amorphous Si3N4 film surface with NH2 and NH site densities of 4.3 and 4.3 nm⁻², respectively, reaction N-H* + MoOF4 → N-MoOF3* + HF at a full inhibitor layer of acetic acid (bound by AcOH + NH2* → C2H3O2* + NH3; 4.3 per nm²), 1.16 nm² surface unit cell, gas-phase pressure of 10 Pa by transition-state theory on optB88-vdW//r2SCAN+rVV10 (remark: not checked against measurements; its edge-sharing tetrahedra may be unusually reactive; one patch of a glass that a learned potential made; the slab has a lower form; with estimated vibrations) → Arrhenius activation energy of desorption of the gaseous product (400 °C) 0.46 eV, log10 of the rate constant of desorption of the gaseous product in s⁻¹ (400 °C) 10.7
a-SiO2 with a surface OH coverage of 4.1 per nm², reaction Mo(CO)6 → Mo(CO)5* + CO at a full inhibitor layer of 1,3-dimethylimidazol-2-ylidene (bound by IMe + H* → C5H9N2*; 0.7 per nm²), 1.45 nm² surface unit cell, gas-phase pressure of 10 Pa by transition-state theory on r2SCAN+rVV10 (remark: not checked against measurements; one patch of a glass that a learned potential made; the slab has a lower form; with estimated vibrations) → Arrhenius activation energy of desorption of the gaseous product (250 °C) 0.11 eV, log10 of the prefactor of desorption of the gaseous product in s⁻¹ (250 °C) 13.5, log10 of the rate constant of desorption of the gaseous product in s⁻¹ (250 °C) 12.4